Computed values

r2SCAN+rVV10 run on amorphous HfO₂ with 6.7 F per nm², with adsorbed H₂O₂, coverage 0.84 per nm², intact (remark: one small patch, and a learned potential made the glass; the surface is metastable, as it has a lower form; a bond of the surface opens) finished: minimum O-Hf distance between adsorbate O and surface Hf = 2.45 Å, shortest O-H···F hydrogen bond length, from adsorbate H to acceptor F = 1.64 Å, largest change in d(O–H) from the free to the adsorbed molecule = 0.032 Å, largest Δd(O-O) on adsorption = -0.001 Å
rev-vdW-DF2//r2SCAN+rVV10 run on (101)-oriented α-cristobalite SiO₂ with 4.9 single surface silanol groups per square nanometer, etch step (*NH)Si(CH3)3 + HCl(g) → *NH2 + SiCl(CH3)3(g) (HCl breaking the last Si-N back bond), 1.63 nm² cell (remark: r2SCAN+rVV10 missed its lab check on barriers; a higher saddle may lie on the way; the saddle covers only a later part of the step; the saddle covers only part of the step) finished: E_a,rev (from adsorbed products) = 0.91 eV
r2SCAN+rVV10//rev-vdW-DF2 run on reaction Ni(dmap)2* → Ni(CH3N(CH3)CHCH(CH3)O)(dmap)* + H* on Ni/Si-terminated NiSi(111) precovered with 2.6 N(CH3)2 per nm², 1.54 nm² cell, dmap: 1-dimethylamino-2-propoxide (remark: the same calculation in rev-vdW-DF2 missed its lab check on clean surfaces' barriers; the layer rearranges into a higher form than its reference, and a lower one may exist; the clean surface was searched harder than the layer) finished: E_TS(covered) − E_TS(clean), both relative to the gas phase = 2.17 eV
r²SCAN run on a-In–Ga–Zn–O with cation ratio In:Ga:Zn = 5:1:3, 14 O atoms (those within 4 Å of the defect) at an O vacancy (charge 0; the missing O was bonded to 2 In, 1 Ga and 1 Zn; nearest metals In at 1.7 Å, In at 1.9 Å, Zn at 2.6 Å, Ga at 3.2 Å and Ga at 3.3 Å) (remark: not checked against measurements; a learned potential made the glass) finished: mean O 1s binding energy shift in the initial-state approximation, relative to the same atoms without the defect = -0.14 eV
HSE06 run on GaN, Fe–Sc defect pair (Fe_{Ga}–Sc_{Ga}), charge 0, spin 5/2, about C1 symmetry, nucleus: Ga with 4 N at 1.94 to 1.96 Å, 3.2 Å from the atom with the most spin (remark: the isotropic part lacks core polarization) finished: ⁶⁹Ga principal hyperfine coupling constant (smallest in magnitude) = 5.49 MHz, ⁶⁹Ga A-tensor eigenvalue of intermediate magnitude = 6.15 MHz, gallium-69 hyperfine parameter along the principal axis of strongest coupling = 9.23 MHz
rev-vdW-DF2 run on HCO adsorbed on Mo(321) precovered with 6.3 Br per nm², 1.11 nm² cell (remark: this method missed its lab check on clean surfaces) finished: E_f [CH₄(g)/H₂O(g)/H₂(g) reference] = 0.82 eV, adsorption energy difference from the bare surface (positive if weaker) = 0.64 eV
r2SCAN molecular dynamics run on β-Si3N4(0001) with 6.0 Si-H and 6.0 NH per nm², one impact of a neutral 25 eV Ar atom, incident along the normal, on a line that passes 0.10 Å from H 0.6 Å above the top and 0.53 Å from N 0.2 Å below the top, slab at 0 K, depths below the host's highest atom, negative above it (remark: one trajectory, not a mean) finished: distance between the projectile and the closest atom at time 42.2 fs = 2.50 Å, distance between the projectile and the closest atom at time 63.5 fs = 2.20 Å, distance between the projectile and the closest atom at time 101.6 fs = 2.23 Å, distance between the projectile and the closest atom at time 130.4 fs = 2.28 Å, distance between the projectile and the closest atom at time 143.7 fs = 2.40 Å, distance between the projectile and the closest atom at time 170.3 fs = 3.24 Å
r²SCAN run on Mo_Al at the Σ5 (310)[001] STGB of CsCl-type IrAl, most stable site, one solute atom per 0.85 nm² finished: smallest Mo-Ir spacing around the Mo solute = 2.69 Å, smallest Mo-Al spacing around the Mo solute = 2.78 Å, m_Hirshfeld of the Mo solute = 0.00 μB, atomic volume of the Mo solute (Voronoi) = 16.1 Å³
RPBE//rev-vdW-DF2 run on the reaction chd* → cyclo[CH2CHCHCHCHCH]* + H* on Rh(111) precovered with 1.9 acac per nm², 1.57 nm² cell, acac: acetylacetonate, chd: 1,3-cyclohexadiene (remark: any barrier to entering the layer is left out) finished: saddle-point energy with respect to the gaseous reactant = 0.44 eV
HISS run on Sn_In-F complex near the a-HfO₂/a-In₂O₃ interface, 0.3 Å into the amorphous In2O3 from interface 1 (remark: one site in one model; a metastable level in HSE06; the glass itself may hold the carrier; includes a wider rearrangement of the stack; involves a charge at which the stack's own anions bond to each other; the same calculation in HSE06 missed its lab check) finished: defect level (+2/+1) above E_V of a-In₂O₃ = 1.98 eV
PBEsol on r2SCAN geometries run on TaN [P6̄2m, #189], Feᵢ diffusion (remark: not checked against measurements; a lower path may be missing) finished: diffusion barrier along [001] = 1.51 eV, upper-bound activation energy for migration in three dimensions = 2.39 eV
harmonic transition-state theory on optB88-vdW//rev-vdW-DF2 run on reaction TiCpCl3* → TiCpCl2* + Cl* on Al-terminated γ-TiAl(110) precovered with 17.5 Al per nm², 1.37 nm² cell (remark: the same calculation in rev-vdW-DF2 missed its lab check on clean surfaces' barriers; may be too fast, as any rise to the separated fragments isn't counted) finished: log10 of the reactive uptake coefficient per gas-surface collision at T = 300 °C = 0.0
r2SCAN+rVV10 run on wurtzite Ga₀.₆₇Sc₀.₃₃N(0001) film sandwiched between V-terminated VN(111) electrodes under short-circuit conditions, 8 cation planes thick, ordered alloy with zigzag chains of the rarer cation, rock-salt VN strained to fit the film, single domain, at the interface that the polarization points toward (remark: not checked against measurements; an interface reacted; the film reconstructed here) finished: distance between the film's outermost cation plane and the first electrode plane = 2.47 Å, intralayer buckling of the electrode's 1st layer = 0.07 Å, Bader charge per unit area of the electrode half nearer the interface = 9.95 e/nm², average Bader charge per N atom in the film's outermost N layer = -1.54 e, maximum height of the film's N atoms above its outermost cation plane = 1.29 Å
r2SCAN+rVV10//rev-vdW-DF2 run on Al(CH₃CH(CH₂)CH₃)Cl_ads → Al(CH₃CH(CH₂)CH₃)_ads + Cl_ads on NiAl(100) (Al termination) (remark: this method puts whole depositions too far uphill) finished: ΔE of reaction with adsorbates at infinite separation = -0.60 eV
LDA run on polar o-ZrO₂ co-doped with cation-site Gd (12.5%) and anion-site F (6.25%), stress-free, one quasi-random Zr28Gd4O60F4 cell, uniform polarization reversal through the tetragonal structure (remark: not checked against measurements; the tetragonal structure is distorted) finished: ΔE_sw (switching barrier) = 58.2 meV per formula unit, energy of the switched state referenced to the as-built state, dopants staying on the same sites = 20.6 meV per formula unit, half the switched polarization along c = 48.8 μC/cm²
HSE06 (relaxed in HSE06) run on hydrogen interstitial (H_i) in a-In-Ga-Mg-O with In:Ga:Mg = 1:1:1, 154-atom sample no. 1 (remark: a learned potential made the glass; the activation energy is too high, to judge by measurements on In-Ga-Zn oxides; corrected for the glass's own relaxation) finished: percolation barrier for migration, referenced to the deepest site, charge +1 = 1.56 eV